Computed values

According to r²SCAN, the As(P) defect (next to 4 Al) in Al2GaP3 (space group P6_3mc, no. 186) (1-in-18 replacement) has a calculated widest DOS gap near the Fermi level EF of 1.817 eV and a calculated gap between the highest occupied and lowest unoccupied levels of 1.817 eV. At the r²SCAN level, beta-YF3-type GdF3 shows a mean atomic volume of 13 Å³/atom. At the r2SCAN+D3(BJ)-ATM level, the Ge(As) defect in Sr2As (space group I4/mmm, no. 139) (1-in-10 replacement) (remark: doubtful: the cells may be in different spin or electronic states, so their differences needn't come from the stated change) shows a calculated widest DOS gap near the Fermi level EF of 0.400 eV. At the TM level, Ru5Si3 (space group P6_3/mcm, no. 193) shows an electronic DOS in a window of about ±0.4 eV centered on the Fermi energy of 0.680 states/eV per atom. According to rev-vdW-DF2, the Zn(In) defect (site 4 of 4) in BiSnAu3In4 (space group P3m1, no. 156) (1-in-16 replacement) has an electronic DOS in a window of about ±0.4 eV centered on the Fermi energy of 0.371 states/eV per atom. According to MACE-MPA-0+D3(BJ) (machine-learned potential), P substituting for B (site 1 of 5) in MgB7 (space group C2/m) (1 in 56) has a substitution energy E_sub of 1.9 eV. At the SevenNet-l3i5 (machine-learned potential) level, IrRuMnNb (space group F-43m, no. 216) shows a speed of sound (longitudinal, polycrystalline) of 4.882 km s⁻¹, an aggregate shear-wave velocity VS of 1.690 km s⁻¹ and a Debye temperature ΘD from the average sound velocity of 230.9 K. According to MACE-MPA-0 (machine-learned potential), the (001) surface plane of InRuO4 (space group P2/c, no. 13) (7.8 Å thick film) (remark: not the ground state) has a surface energy of 0.9 J m⁻².